DFT results

We ran r²SCAN on orthorhombic TaRu₂P [No. 63] and found that its quadrupole coupling size (Ru) is 42.3 MHz, its highest NQR line (Ru) is 12.5 MHz, its field gradient Vzz (P) is -0.97 ×10²¹ V/m² and its field gradient's asymmetry (P) is 0.94.
When tetragonal Ba₂MgAu₃Zn₄ [No. 115] is calculated with r²SCAN, the quadrupole coupling size (Mg) is 3.53 MHz and the highest NQR line (Mg) is 1.06 MHz.
When Tl3Mn2VSe6 [C2/m] is calculated with r²SCAN, the quadrupole coupling size (V) is 2.84 MHz and the highest NQR line (V) is 0.597 MHz.
When KBiSnI6 [P312] is calculated with r2SCAN+rVV10, the quadrupole coupling size (Bi) is 4.36 MHz, the highest NQR line (Bi) is 0.727 MHz, the field gradient Vzz (Sn) is 0.077 ×10²¹ V/m², the field gradient's asymmetry (Sn) is 0.00, the field gradient Vzz (I) is -31.4 ×10²¹ V/m² and the field gradient's asymmetry (I) is 0.78.